DFT results

Pt2Cu3 (R-3m), (01-15) surface; r²SCAN; surface energy 1.66 J/m2
Ta13W3 (Amm2), (011) surface; r2SCAN+rVV10; surface energy 3.17 J/m2
orthorhombic BiTa$_{2}$O$_{6}$F(112) slab (#74); r²SCAN (remark: perhaps lowered by a distortion); surface energy 0.79 J/m2
trigonal Cs$_{2}$SnF$_{6}$(01$\bar{1}$1) slab (#164); r²SCAN; surface energy 0.18 J/m2
tetragonal AgCuCdSnSe$_{4}$(123) slab (#82); r2SCAN+rVV10; surface energy 0.55 J/m2
trigonal MnCuSb$_{2}$(01$\bar{1}$2) slab (#164); r²SCAN; surface energy 0.65 J/m2
tetragonal Nb$_{5}$SiB$_{2}$(213) slab (#140); r²SCAN; surface energy 2.88 J/m2
tetragonal ordered Sn$_{0.5}$Ge$_{0.25}$Si$_{0.25}$(001) slab (#122); r²SCAN (remark: may be polar); surface energy 0.90 J/m2
tetragonal Ba$_{3}$PbCl$_{4}$F$_{4}$(001) slab (#99); r2SCAN+rVV10; surface energy 0.32 J/m2
PbPdF4 (I4/mcm), (001) surface; r²SCAN (remark: may be polar); surface energy 1.28 J/m2
LiHf2N3 (Cmcm), (110) surface; r²SCAN; surface energy 1.30 J/m2
defect chalcopyrite HgGa$_{2}$Te$_{4}$(100) slab; r²SCAN; surface energy 0.34 J/m2
cubic Cu$_{3}$Ru$_{4}$O$_{12}$(411) slab (#204); r²SCAN; surface energy 1.59 J/m2
monoclinic ScOF(100) slab; r²SCAN; surface energy 0.86 J/m2
monoclinic Y$_{2}$W$_{2}$O$_{9}$(110) slab (#14); r²SCAN; surface energy 0.88 J/m2
rhombohedral Nb$_{3}$Mo$_{3}$AlSn(10$\bar{1}$0) slab (#146); r²SCAN; surface energy 2.47 J/m2
rhombohedral In$_{6}$WO$_{12}$(21$\bar{3}$1) slab (#148); r2SCAN+rVV10 (remark: perhaps lowered by a distortion); surface energy 1.22 J/m2
Ca3ZnO4 (P63mc), (21-30) surface; r²SCAN; surface energy 0.54 J/m2
rhombohedral MgZr(BO$_{3}$)$_{2}$(10$\bar{1}$4) slab (#148); r²SCAN; surface energy 1.04 J/m2
monoclinic GeSeS(100) slab (#14); r²SCAN; surface energy 0.04 J/m2
RhBr3 (Pnma), (001) surface; r2SCAN+U+rVV10; surface energy 0.15 J/m2
cubic LiTl$_{5}$O$_{8}$(110) slab (#216); r²SCAN; surface energy 0.67 J/m2
tetragonal Sr$_{2}$ZrPt$_{7}$Ge$_{3}$(001) slab (#119); r²SCAN; surface energy 1.11 J/m2
SrMgCl4 (I41/a), (103) surface; r²SCAN; surface energy 0.30 J/m2
AgRhS2 (R3m), (11-20) surface; r2SCAN+rVV10; surface energy 1.06 J/m2
triclinic ordered Hf$_{0.5}$Ti$_{0.5}$O$_{2}$($\bar{1}$11) slab (#2); r²SCAN; surface energy 1.09 J/m2
Ca3SnF2 (Pnma), (120) surface; r²SCAN; surface energy 0.75 J/m2
monoclinic Co$_{19}$Si$_{8}$B$_{4}$(11$\bar{1}$) slab (#5); r²SCAN; surface energy 2.42 J/m2
orthorhombic FeGaO$_{3}$(001) slab; r2SCAN+U (remark: may be polar); surface energy 1.90 J/m2
CdBeSe2 (I-42d), (102) surface; r²SCAN; surface energy 0.42 J/m2
MoSeS (R3m), (11-20) surface; r2SCAN+D4; surface energy 1.43 J/m2
orthorhombic BaRhSn$_{4}$(041) slab (#63); r²SCAN; surface energy 0.56 J/m2